gas-phase protolysis TaH2Cp2F + HF → TaHCp2F2 + H2 / transition-state theory with Eckart tunneling on ωB97M-V//ωB97X-D3(BJ) (remark: this method missed its lab check on rates) / log10 of the per-collision reaction probability at 100 °C in the high-pressure limit: -11.2 / log10 of the per-collision reaction probability at 200 °C in the high-pressure limit: -9.7 / log10 of the per-collision reaction probability at 300 °C in the high-pressure limit: -8.7 / log10 of the per-collision reaction probability at 400 °C in the high-pressure limit: -8.0
α-cristobalite SiO2(101) slab with 4.9 single Si–OH groups per square nanometer of surface, reaction O-H* + Ti(NEtMe)4 → O-Ti(NEtMe)3* + HNEtMe (first ligand exchange), 1.63 nm² cell / HSE06-D3(BJ)//r2SCAN+rVV10 (remark: r2SCAN+rVV10 missed its lab check on barriers; a higher saddle may lie on the way; the saddle covers only a later part of the step) / E_act, referenced to the start of the path: 0.22 eV / ETS relative to the separated reactants: -1.22 eV / overall ΔE‡ including the desorption step (greatest rise from any state to any that follows it): 0.24 eV
diffusion of the Ni vacancy along the coincidence interface of NiAl(110) with O-terminated α-quartz SiO2(0001), matched at 15:8 surface cells, rotated by 30°, SiO2 strained by 2.9% and 0.8% / RPBE (remark: the same calculation in r2SCAN missed its lab check; an idealized interface) / ΔE_seg (reference: same defect in bulk NiAl, negative = segregation favored): -1.06 eV
HfC [Fm-3m], Zn dissolved, rich limits set by the pure elements or spontaneous vacancies, ignoring other compounds / RPBE on r2SCAN geometries (remark: the same calculation in r2SCAN missed its lab check) / activation energy for Hf-vacancy-mediated diffusion at equilibrium under Hf-rich conditions, referenced to the most stable site: 12.99 eV / Hf-rich equilibrium activation enthalpy of diffusion via V_C, with its most stable site as the zero of energy: 3.36 eV / C-rich equilibrium activation enthalpy of diffusion via V_Hf, with its most stable site as the zero of energy: 9.63 eV / activation energy for C-vacancy-mediated diffusion at equilibrium under C-rich conditions, referenced to the most stable site: 4.48 eV